DFT results

Q: What does DFT-PBE give for CsLaS$_2$ [R$\bar{3}$m, No. 166] (+2% (0001) biaxial strain)?
A: The softest optical mode frequency at q = 0 (negative if unstable) is 53.96 cm⁻¹.

Task: estimate the DFT (r2SCAN) result for NaCdSb [Pnma].
Answer: softest optical mode frequency at q = 0 (negative if unstable) 40.26 cm⁻¹

Task: estimate the r2SCAN+rVV10 result for As$_2$Se$_3$ [C2/m, No. 12].
Answer: softest optical mode frequency at q = 0 (negative if unstable) 45.10 cm⁻¹

Q: What does rev-vdW-DF2 give for HgCl$_2$ [R$\bar{3}$m, No. 166]?
A: The softest optical mode frequency at q = 0 (negative if unstable) is 66.41 cm⁻¹.

Task: estimate the DFT-PBEsol result for PbGeC2 [P-4m2] (+2% uniaxial strain along [110]).
Answer: softest optical mode frequency at q = 0 (negative if unstable) 134.5 cm⁻¹

Task: estimate the DFT-PBE result for MgSb2O6 [P42/mnm] (+1.5% biaxial strain in the (001) plane).
Answer: softest optical mode frequency at q = 0 (negative if unstable) 105.6 cm⁻¹

Q: What does SevenNet-0 (machine-learned potential) give for Li$_4$Pd$_3$AuPb$_4$ [C222, No. 21]?
A: The softest optical mode frequency at q = 0 (negative if unstable) is 17.56 cm⁻¹.

Q: What does PET-OMat-S+D3(BJ) (machine-learned potential) give for W$_4$Se$_5$Te$_3$ [Pm, No. 6]?
A: The softest optical mode frequency at q = 0 (negative if unstable) is 20.56 cm⁻¹.

Task: estimate the DFT-PBE result for α-KHF$_2$ [I4/mcm, No. 140] (+1.5% strain applied along the [100] axis).
Answer: softest optical mode frequency at q = 0 (negative if unstable) 101.2 cm⁻¹, direction-averaged optical dielectric constant 1.870 and directionally averaged long-wavelength refractive index 1.367
Experiment gives unstrained KHF2 (I4/mcm) a refractive index of 1.327 (at 589 nm, least principal value).

Q: What does PET-OMat-S (machine-learned potential) give for Ga6InAs3Sb4 [R3m]?
A: The softest optical mode frequency at q = 0 (negative if unstable) is 25.09 cm⁻¹.

Task: estimate the SevenNet-l3i5 (machine-learned potential) result for PtCoSi$_2$ [P2$_1$/m, No. 11].
Answer: softest optical mode frequency at q = 0 (negative if unstable) 73.52 cm⁻¹

Q: What does rev-vdW-DF2 give for h-BN [P63/mmc] (+1.5% biaxial strain in the (0001) plane)?
A: The softest optical mode frequency at q = 0 (negative if unstable) is 39.42 cm⁻¹.